Simulation summary

| Crystal | System | Theory | Remark | ¹¹⁵In nuclear quadrupole coupling constant (C_Q) [MHz] |
|---|---|---|---|---|
| amorphous InZnO_x (In/Zn = 1/1) | In atom (bonded to 6 O; to 5 O without the defect; 2.89 Å from the defect) at interstitial H (charge +1; as a hydroxyl; nearest metals In at 2.6 Å, Zn at 2.6 Å, In at 2.7 Å, In at 2.9 Å and In at 3.0 Å) | LAK on r²SCAN geometries | such values missed their lab check, which had only other elements; a learned potential made the glass; includes a lasting rearrangement of the glass | -147 |